the fifth transition state in the aqueous cleavage of the Si-N bond of Si(NH2)3-NHSi(CH3)3 (a cluster model of SiCN) by acid hydrolysis with H3O⁺, 3 further explicit waters, etchant at 1 mol/L, associative path; at this point: H transfer / B3LYP-D4/C-PCM / Si(central)–N(leaving) bond length 1.859 Å / imag. freq. (abs. value) 1013 1/cm
the gas-phase dissociation CoF(CO)3 → CoF(CO)2 + CO / r2SCAN-D4//ωB97X-D3(BJ) (remark: not checked against measurements; a ground state's spin is unsure) / D_0 1.17 eV
amorphous indium zinc oxide with an atomic In:Zn ratio of 1:1, O atom (bonded to 2 In and 2 Zn; 3.33 Å from the defect) at an O vacancy (charge 0; the missing O was bonded to 2 In and 1 Zn; nearest metals In at 1.7 Å, Zn at 1.7 Å, In at 1.8 Å, Zn at 3.4 Å and Zn at 3.5 Å) / r2SCAN (remark: such values missed their lab check; a learned potential made the glass; the sign means little, as η is near 1) / ¹⁷O quadrupole coupling C_Q (eQV_zz/h) -2.67 MHz / electric field gradient asymmetry parameter 0.95
one Pt atom on free-standing monolayer 1H-MoSe2 with O in place of one Se of the upper face, where it lands from above / r2SCAN+rVV10 / q$_{Bader}$(Pt) -0.12 e / atomic moment of platinum by Hirshfeld analysis 0.00 μB / total magnetisation 0 μB / shortest Pt–Se interatomic distance 2.32 Å / shortest Pt–Mo interatomic distance 2.74 Å
Ni in place of one Al atom 2.5 Å below the Al/Sc-terminated Al3Sc(111) surface / RPBE on rescaled rev-vdW-DF2 geometries (remark: the same calculation in rev-vdW-DF2 missed its lab check on pure metals) / substitutional formation energy referenced to ferromagnetic solid Ni and to solid Al 0.15 eV / seg. energy (ref. like site at depth 4.9 Å, negative favors this site) 0.18 eV
tetragonal HfSiO$_{4}$ (hafnium silicate) (I4$_{1}$/amd, #141), zinc atom occupying a silicon lattice site (ZnSi) / DD-RSH-CAM / (−1/−2) level relative to the valence band maximum 2.87 eV / (−1/−2) level's depth below the conduction band minimum 5.99 eV
gaseous cyclohexanone / B2GP-PLYP-D3(BJ)//ωB97X-D3(BJ) / first vertical ionization energy 9.31 eV / IP_ad 9.10 eV
amorphous HfO2 with 6.7 OH per nm², ethanethiol adsorbed, 1.19 nm² cell, gas at 10 Pa / transition-state theory on HSE06-D3(BJ)//r2SCAN+rVV10 (remark: not checked against measurements; one patch of a glass that a learned potential made) / log10 θ$_{eq}$ of the intact molecule at 250 °C, neglecting reactions -3.3